MgGaInO4 in R3m; RPA@r²SCAN; formation energy -2.30 eV per atom
PoSe2 in R-3m; r²SCAN+rVV10; bulk modulus B_0 29 GPa
BaSnCl4 in P4/mmm; GW (G0W0 from HSE06); calculated direct gap E_g,dir 5.556 eV
krypton in R-3m; HSE06+D3; calculated density 2.497 g/cm3; ⟨d_NN⟩ 4.286 Å; unit cell dimension a 4.288 Å; c lattice constant 31.51 Å; minimum Kr–neighbor distance d_min 4.285 Å; vs expt.: Kr (solid, Fm-3m): density = 3.09 g/cm³ (solidified gas)
ZnLiRbS2 in I-4m2; HSE06; formation energy -1.24 eV per atom
magnesium chloride, two-dimensional crystal; r2SCAN (remark: without LO-TO splitting); highest-frequency Γ mode without LO–TO splitting 401 cm^-1
CaNiN in P4/mmm; HSE06; DOS near E_F (about ±0.2 eV) 0.327 states/eV per atom; Fermi velocity averaged over the Fermi surface 7.272 10⁵ m/s
RhTeCl in C2/m, +2.4% shear strain between [001] and [010]; HSE06+D3 (remark: doubtful); m_e* 0.46 m₀